First-principles data

r2SCAN ΔSCF on r2SCAN+rVV10 geometries predicts that a C atom (in C9H17N2O3Zr; bonded to 2 H, N and O) of the adsorbed product of the step O-Zr(C5H5)(NMe2)2* + O3 → O-Zr(C5H5)(NMe2)(NMeCH2-OOOH)* (earlier: ZrCp(NMe2)3 binds at O-H and loses NMe2 as HNMe2) on OH-terminated α-cristobalite SiO₂(101) bearing 4.9 single Si–OH groups per square nanometer (surface coverage 0.61 nm⁻²) (remark: its lab check passed, but had no case like this; the product may have lower forms) has a core-level C 1s binding energy (from the vacuum level of the adsorbate-free surface, calibrated to one measured line) of 292.65 eV.